r²SCAN gives In_Ge in orthorhombic Ti4GeN2 (Cmcm) (1 of 6 replaced) an electronic density of states near the Fermi level (within about 0.4 eV) of 0.477 states/eV per atom. DFT-LDA gives tetragonal Ag4Al (I4/m) (remark: doubtful: it includes the strain energy of another functional's geometry) an E_form of -0.07 eV per atom.